Al2Pd2Ba (No. 139); r2SCAN meta-GGA; mass density 5.92 g/cm^3; decomposition energy ΔEd (compound minus competing phases) 85 meV/atom; E_coh per atom 4.16 eV atom⁻¹; total DOS at the Fermi energy 0.56 per eV per atom
AlVO4 (C2/m); r2SCAN meta-GGA; mass density 3.70 g/cm^3; decomposition energy ΔEd (compound minus competing phases) 11 meV/atom; E_coh per atom 6.12 eV atom⁻¹
Sn4MgLi (No. 123); r2SCAN meta-GGA; mass density 5.86 g/cm^3; decomposition energy ΔEd (compound minus competing phases) 139 meV/atom; E_coh per atom 2.76 eV atom⁻¹; total DOS at the Fermi energy 0.42 per eV per atom
WC-type RuB; r2SCAN meta-GGA; mass density 9.20 g/cm^3; decomposition energy ΔEd (compound minus competing phases) -57 meV/atom; total DOS at the Fermi energy 0.26 per eV per atom
Pb(IO3)F (Pca21); r2SCAN+rVV10; mass density 7.10 g/cm^3; decomposition energy ΔEd (compound minus competing phases) 21 meV/atom; E_coh per atom 3.46 eV atom⁻¹
Tl2YNa (No. 123); r2SCAN meta-GGA; mass density 8.19 g/cm^3; E_coh per atom 2.69 eV atom⁻¹; total DOS at the Fermi energy 0.451 per eV per atom
eringaite (Sc2Ca3Si3O12); r2SCAN meta-GGA; mass density 3.52 g/cm^3; decomposition energy ΔEd (compound minus competing phases) -41 meV/atom; E_coh per atom 6.58 eV atom⁻¹
LuGeTaO6 (No. 149); r2SCAN+rVV10; mass density 8.27 g/cm^3; decomposition energy ΔEd (compound minus competing phases) 77 meV/atom; E_coh per atom 6.73 eV atom⁻¹
TlBr (No. 194); r2SCAN+rVV10; mass density 6.56 g/cm^3; decomposition energy ΔEd (compound minus competing phases) 36 meV/atom; E_coh per atom 2.82 eV atom⁻¹; vs measured: TlBr (B2, Pm-3m): density 7.557 g/cm³; TlBr (Pm-3m): cohesive energy 2.4 eV per atom
NaLi3TiO4 (I4/m); r2SCAN+rVV10; mass density 2.66 g/cm^3; decomposition energy ΔEd (compound minus competing phases) 6 meV/atom; E_coh per atom 5.02 eV atom⁻¹
K3NbS4 (I-43m); r2SCAN+D3; mass density 2.50 g/cm^3; decomposition energy ΔEd (compound minus competing phases) 32 meV/atom
In2Li4H (No. 65); r2SCAN+rVV10; mass density 3.91 g/cm^3; E_coh per atom 2.36 eV atom⁻¹; total DOS at the Fermi energy 0.162 per eV per atom
PdSeS (No. 164); r2SCAN+rVV10; mass density 6.44 g/cm^3; E_coh per atom 3.68 eV atom⁻¹; total DOS at the Fermi energy 0.351 per eV per atom
RuCo2Hf3 (No. 164); r2SCAN meta-GGA; mass density 12.80 g/cm^3; decomposition energy ΔEd (compound minus competing phases) 25 meV/atom; E_coh per atom 6.34 eV atom⁻¹; total DOS at the Fermi energy 0.49 per eV per atom
ScMn2 (Cmcm); r2SCAN meta-GGA; mass density 5.12 g/cm^3; decomposition energy ΔEd (compound minus competing phases) 7 meV/atom; E_coh per atom 3.63 eV atom⁻¹; total DOS at the Fermi energy 0.76 per eV per atom
PbZr2H (No. 140); DFT (PBEsol); mass density 9.17 g/cm^3; total DOS at the Fermi energy 0.55 per eV per atom